Computed values

We ran SevenNet-0 (machine-learned potential) on rubidium hexaiodopalladate in I4/m (remark: doubtful) and found that its lowest optical phonon at the zone centre (negative if imaginary) is 16.30 cm⁻¹.

We ran DFT-r2SCAN on the CrRuIrGa(110) surface in F-43m (10.5-Å-thick slab) (remark: not the ground state) and found that its magnetic moment is 0.59 μB per atom.

When the YbFe$_2$(10-10) surface in P6$_3$/mmc (4.3-Å-thick slab) is calculated with DFT-PBEsol (remark: doubtful), the surface energy is 1.34 J/m².

When the BaPtAl$_2$(001) surface in Cmcm (11.0-Å-thick slab) is calculated with HSE12s, the calculated band gap is 0.00 eV.